NbV<sub>2</sub>Ir<sub>3</sub> (#123) by DFT (r2SCAN) → formation energy -0.58 eV/atom
KTlB<sub>2</sub>Br<sub>8</sub> (#148) by r2SCAN+rVV10 → formation energy -0.88 eV/atom
Y<sub>3</sub>Pd<sub>7</sub>Si<sub>4</sub> (#12) by DFT (r2SCAN) → formation energy -0.95 eV/atom
BaAu<sub>2</sub>SbAs (#11) by r2SCAN+rVV10 → formation energy -0.67 eV/atom
HfRuIrIn (F-43m) by DFT (r2SCAN) → formation energy -0.70 eV/atom
TaMnNi<sub>4</sub> (#216) by DFT (r2SCAN) → formation energy -0.26 eV/atom
SrScZn<sub>2</sub> (#123) by DFT (r2SCAN) → formation energy -0.25 eV/atom
Cs<sub>2</sub>TlCd<sub>2</sub>F<sub>7</sub> (#139) by DFT (r2SCAN) → formation energy -2.56 eV/atom